formula  case  functional  remark  result
gaseous Ni(MeCp)2  name: bis(methylcyclopentadienyl)nickel  ωB97M-V//ωB97X-D3(BJ)  -  multiplicity of the most stable spin state 3
gaseous ClO3⁺  cation of: chlorine trioxide  ωB97M-V//ωB97X-D3(BJ)  -  multiplicity of the most stable spin state 1
gaseous HfF(NMe2)⁻  anion of: (dimethylamido)fluorohafnium  ωB97M-V//ωB97X-D3(BJ)  -  multiplicity of the most stable spin state 2
gaseous VS  name: vanadium monosulfide  ωB97M-V//ωB97X-D3(BJ)  -  multiplicity of the most stable spin state 4
gaseous W(CO)2(NH3)⁻  anion of: amminedicarbonyltungsten  ωB97M-V//ωB97X-D3(BJ)  -  multiplicity of the most stable spin state 2
gaseous VCl3(OEt)⁻  anion of: trichloro(ethoxo)vanadium  ωB97M-V//ωB97X-D3(BJ)  -  multiplicity of the most stable spin state 3
gaseous Si(O)Me⁻  anion of: methyloxosilicon  ωB97M-V//ωB97X-D3(BJ)  -  multiplicity of the most stable spin state 1
gaseous W(CO)(NO)⁻  anion of: carbonyl(nitrosyl)tungsten  ωB97M-V//ωB97X-D3(BJ)  spin-contaminated  multiplicity of the most stable spin state 1
gaseous Ta(OH)  -  ωB97M-V//PBE0-D3(BJ)  spin-orbit coupling is treated only roughly  multiplicity (2S + 1) of the ground state 3
gaseous OsO2Cl2  name: dichlorodioxoosmium  ωB97M-V//ωB97X-D3(BJ)  -  multiplicity of the most stable spin state 1
gaseous Mo(NEt2)4  -  ωB97M-V//PBE0-D3(BJ)  -  multiplicity (2S + 1) of the ground state 1
gaseous RuO2(OH)2  name: dihydroxodioxoruthenium  ωB97M-V//ωB97X-D3(BJ)  -  multiplicity of the most stable spin state 1
gaseous IrOBr2⁺  cation of: dibromooxoiridium  ωB97M-V//ωB97X-D3(BJ)  -  multiplicity of the most stable spin state 1
gaseous FeO2⁻  anion of: iron dioxide  ωB97M-V//ωB97X-D3(BJ)  a ground state's spin is unsure  multiplicity of the most stable spin state 6
gaseous Pt(acac)2⁻  anion of: bis(acetylacetonato)platinum  ωB97M-V//ωB97X-D3(BJ)  -  multiplicity of the most stable spin state 2
gaseous Bi(vinyl)  name: vinylbismuth  ωB97M-V//ωB97X-D3(BJ)  -  multiplicity of the most stable spin state 3